Simulation summary

Calculations on a disordered solid solution of Mg$_{x}$Sn$_{1-x}$O (x = 0.938) (Fm-3m) with r2SCAN yield a mean nearest-neighbour Mg–O distance of 2.13 angstrom and a mean nearest-neighbour Sn–O distance of 2.34 angstrom. With r2SCAN, we obtain for a random alloy of CuBS₁.₇₈₁Se₀.₂₁₉ (I-42d, #122) a mean nearest-neighbour B–S distance of 1.95 angstrom and a mean nearest-neighbour B–Se distance of 2.07 angstrom. With r2SCAN+rVV10, we obtain for a random alloy of Cu0.9Ag0.1InTe2 (I-42d) a mean nearest-neighbour Cu–Te distance of 2.57 angstrom and a mean nearest-neighbour Ag–Te distance of 2.74 angstrom. With r2SCAN, we obtain for a disordered solid solution of V$_{x}$Cr$_{1-x}$B$_{2}$ (x = 0.5) (P6/mmm) a mean nearest-neighbour V–B distance of 2.30 angstrom and a mean nearest-neighbour Cr–B distance of 2.30 angstrom. Calculations on a disordered solid solution of AgCuZnSnS$_{4}$ (I-42m) with r2SCAN yield a mean nearest-neighbour Ag–S distance of 2.52 angstrom and a mean nearest-neighbour Cu–S distance of 2.31 angstrom. Calculations on a random alloy of Y0.25Sr0.75B6 (Pm-3m) with r2SCAN yield a mean nearest-neighbour Y–B distance of 3.05 angstrom and a mean nearest-neighbour Sr–B distance of 3.06 angstrom. With r2SCAN, we obtain for a disordered solid solution of Nb$_{3}$Te$_{0.25}$Sn$_{0.75}$ (Pm-3n) a mean nearest-neighbour Nb–Te distance of 2.95 angstrom and a mean nearest-neighbour Nb–Sn distance of 2.96 angstrom. Calculations on a disordered solid solution of Cu$_{2}$MgSiSe$_{3}$S (Pmn2$_{1}$) with r2SCAN yield a mean nearest-neighbour Cu–Se distance of 2.42 angstrom, a mean nearest-neighbour Cu–S distance of 2.29 angstrom, a mean nearest-neighbour Mg–Se distance of 2.58 angstrom, a mean nearest-neighbour Mg–S distance of 2.49 angstrom, a mean nearest-neighbour Si–Se distance of 2.29 angstrom and a mean nearest-neighbour Si–S distance of 2.16 angstrom. With r2SCAN, we obtain for a disordered solid solution of Al$_{x}$Y$_{1-x}$B$_{2}$ (x = 0.25) (P6/mmm) a mean nearest-neighbour Al–B distance of 2.75 angstrom and a mean nearest-neighbour Y–B distance of 2.69 angstrom. With r2SCAN+rVV10, we obtain for a random alloy of Mo0.65Ru0.35S2 (R3m) a mean nearest-neighbour Mo–S distance of 2.41 angstrom and a mean nearest-neighbour Ru–S distance of 2.37 angstrom. Calculations on a random alloy of Cu2CdSi0.25Ge0.75S4 (Pmn21) with r2SCAN yield a mean nearest-neighbour Si–S distance of 2.15 angstrom and a mean nearest-neighbour Ge–S distance of 2.25 angstrom. With r2SCAN, we obtain for a disordered solid solution of Hf$_{x}$Mg$_{1-x}$B$_{2}$ (x = 0.5) (P6/mmm) a mean nearest-neighbour Hf–B distance of 2.50 angstrom and a mean nearest-neighbour Mg–B distance of 2.51 angstrom. Calculations on a disordered solid solution of Hf$_{2}$Si$_{0.5}$Ni$_{0.5}$ (I4/mcm) with r2SCAN yield a mean nearest-neighbour Hf–Si distance of 2.77 angstrom, a mean nearest-neighbour Hf–Ni distance of 2.75 angstrom, an average Si–Si nearest-neighbor distance of 2.66 angstrom, a mean nearest-neighbour Si–Ni distance of 2.60 angstrom and an average Ni–Ni nearest-neighbor distance of 2.55 angstrom. Calculations on a disordered solid solution of Ag$_{3}$Sn$_{0.25}$Sb$_{0.75}$ (Pmmn) with r2SCAN yield a mean nearest-neighbour Ag–Sn distance of 3.00 angstrom and a mean nearest-neighbour Ag–Sb distance of 3.03 angstrom. With r2SCAN+rVV10, we obtain for a disordered solid solution of CdSn$_{x}$Si$_{1-x}$P$_{2}$ (x = 0.5) (I-42d) a mean nearest-neighbour Sn–P distance of 2.50 angstrom and a mean nearest-neighbour Si–P distance of 2.27 angstrom. Calculations on a disordered solid solution of Cu$_{2}$CdSnSeS$_{3}$ (I-42m) with r2SCAN yield a mean nearest-neighbour Cu–Se distance of 2.45 angstrom, a mean nearest-neighbour Cu–S distance of 2.31 angstrom, a mean nearest-neighbour Cd–Se distance of 2.64 angstrom, a mean nearest-neighbour Cd–S distance of 2.55 angstrom, a mean nearest-neighbour Sn–Se distance of 2.55 angstrom and a mean nearest-neighbour Sn–S distance of 2.45 angstrom. With r2SCAN+rVV10, we obtain for a disordered solid solution of Mg$_{x}$Zn$_{1-x}$Se (x = 0.25) (P6$_{3}$mc) a mean nearest-neighbour Mg–Se distance of 2.55 angstrom and a mean nearest-neighbour Zn–Se distance of 2.45 angstrom. With r2SCAN, we obtain for a disordered solid solution of Al$_{x}$Mo$_{1-x}$N (x = 0.875) (P6$_{3}$mc) a mean nearest-neighbour Al–N distance of 1.90 angstrom and a mean nearest-neighbour Mo–N distance of 2.09 angstrom. Calculations on a random alloy of Ru0.5Co0.5Si (P213) with r2SCAN (remark: Its Co was calculated without spin, though such an ion may have a moment. In our three tests the state with spin was the lower, so these values may be a wrong state's) yield an average Ru–Ru nearest-neighbor distance of 2.84 angstrom, a mean nearest-neighbour Ru–Co distance of 2.79 angstrom, a mean nearest-neighbour Ru–Si distance of 2.48 angstrom, an average Co–Co nearest-neighbor distance of 2.77 angstrom and a mean nearest-neighbour Co–Si distance of 2.42 angstrom. With r2SCAN+rVV10, we obtain for a disordered solid solution of In$_{x}$Ru$_{1-x}$Sb (x = 0.933) (F-43m) a mean nearest-neighbour In–Sb distance of 2.83 angstrom and a mean nearest-neighbour Ru–Sb distance of 2.54 angstrom. Calculations on a random alloy of V0.25Ge0.75O2 (P42/mnm) with r2SCAN+U yield a mean nearest-neighbour V–O distance of 1.92 angstrom and a mean nearest-neighbour Ge–O distance of 1.89 angstrom. With r2SCAN, we obtain for a disordered solid solution of Pt$_{3}$In$_{0.25}$Zr$_{0.75}$ (Pm-3m) a mean nearest-neighbour Pt–In distance of 2.86 angstrom and a mean nearest-neighbour Pt–Zr distance of 2.84 angstrom. With r2SCAN, we obtain for a random alloy of Lu0.125Sc0.875VO4 (I41/amd) a mean nearest-neighbour Lu–O distance of 2.31 angstrom and a mean nearest-neighbour Sc–O distance of 2.25 angstrom. With r2SCAN+rVV10, we obtain for a disordered solid solution of (Bi$_{x}$As$_{1-x}$)$_{2}$S$_{3}$ (x = 0.625) (Pnma) a mean nearest-neighbour Bi–S distance of 2.76 angstrom and a mean nearest-neighbour As–S distance of 2.54 angstrom. With r2SCAN+U, we obtain for a random alloy of CoPt0.25Sn0.75F6 (R-3) a mean nearest-neighbour Pt–F distance of 1.95 angstrom and a mean nearest-neighbour Sn–F distance of 1.97 angstrom. Calculations on a disordered solid solution of CuSc$_{x}$Ga$_{1-x}$O$_{2}$ (x = 0.1) (R-3m) with r2SCAN yield a mean nearest-neighbour Sc–O distance of 2.09 angstrom and a mean nearest-neighbour Ga–O distance of 1.99 angstrom. With r2SCAN, we obtain for a disordered solid solution of Lu$_{2}$Ru$_{1.25}$Ti$_{0.75}$O$_{7}$ (Fd-3m) a mean nearest-neighbour Ru–O distance of 1.99 angstrom and a mean nearest-neighbour Ti–O distance of 1.96 angstrom. With r2SCAN+U, we obtain for a random alloy of Ni1.5Co0.5GeO4 (Fd-3m) a mean nearest-neighbour Ni–O distance of 2.07 angstrom and a mean nearest-neighbour Co–O distance of 2.09 angstrom. Calculations on a disordered solid solution of Zn$_{x}$Mg$_{1-x}$GeO$_{3}$ (x = 0.5) (R-3) with r2SCAN yield a mean nearest-neighbour Zn–O distance of 2.14 angstrom and a mean nearest-neighbour Mg–O distance of 2.10 angstrom. With r2SCAN, we obtain for a disordered solid solution of Hf$_{1.5}$Ti$_{1.5}$Ni$_{20}$B$_{6}$ (Fm-3m) a mean nearest-neighbour Hf–Ni distance of 2.54 angstrom, a mean nearest-neighbour Hf–B distance of 2.81 angstrom, a mean nearest-neighbour Ti–Ni distance of 2.48 angstrom and a mean nearest-neighbour Ti–B distance of 2.81 angstrom. With r2SCAN+U, we obtain for a random alloy of CaCr1.5Al0.5O4 (Pnma) a mean nearest-neighbour Cr–O distance of 2.01 angstrom and a mean nearest-neighbour Al–O distance of 1.95 angstrom. With r2SCAN+U, we obtain for a disordered solid solution of YV$_{x}$Al$_{1-x}$O$_{3}$ (x = 0.25) (Pnma) a mean nearest-neighbour V–O distance of 2.00 angstrom and a mean nearest-neighbour Al–O distance of 1.92 angstrom.